At the LAK on r²SCAN geometries level, a Zn atom (with a share of the trapped electrons; neighbours O at 2.08, 2.09 and 2.12 Å; nearest metal Ga at 2.38 Å; 4.52 Å from the defect) at interstitial H (charge -1; as a hydroxyl; nearest metals Zn at 2.5 Å, Ga at 2.7 Å, Ga at 2.8 Å, Zn at 2.8 Å and In at 2.9 Å) in a-InGaZnO4 model prepared by cooling at 3 K/ps (remark: such values missed their lab check; a learned potential made the glass; metals trap two of the electrons, and in HSE06 such forms are almost never as stable as charge +1) shows a C_Q (e²qQ/h) of ⁶⁷Zn of -20.4 MHz and a η (EFG) of 0.80.

At the r²SCAN with semicore states level, a Zn atom (bonded to 4 O at 1.91 to 2.21 Å) in amorphous In-Ga-Zn-O (In:Ga:Zn = 2:1:1) (defect-free, quenched sample 5) (remark: such values missed their lab check; a learned potential made the glass) shows a C_Q (e²qQ/h) of ⁶⁷Zn of 30.8 MHz.